Simulation summary

When thermal ALD of Pt on Pt(111) using Pt(acac)2 and CH₃OH (doses: 10 Pa for 2 s then 100 Pa for 10 s, with 5 s purges, acac: acetylacetonate) is calculated with a mean-field microkinetic model on r2SCAN+rVV10//rev-vdW-DF2 (worse than guessing on published processes) (remark: this model missed its lab check; the model has no sink for the precursor's carbon, so any that stays limits growth; no growth of Pt, with solid C favoured; that may be false, as this functional puts deposition too far uphill), the net Pt GPC at 100 °C is 0.00 atoms/nm², the net Pt GPC at 200 °C is 0.00 atoms/nm² and the net Pt GPC at 300 °C is 0.014 atoms/nm².
We ran a mean-field microkinetic model on optB88-vdW//rev-vdW-DF2 (worse than guessing on published processes) on thermal ALD of PtSi on Si-terminated PtSi(011) (axes b < a < c) from PtF6, then SiH3CH3 (doses: 10 Pa for 2 s then 100 Pa for 10 s, with 5 s purges) (remark: this model missed its lab check; some by-products' volatility is assumed; saturation is unsure, as dense layers rebuild the surface; self-limited growth; the amount may depend on the film's assumed reach; the deposit may be partly another silicide or the metal) and found that its net Pt GPC at 300 °C is 3.1 atoms/nm² and its net Si GPC at 300 °C is 2.7 atoms/nm².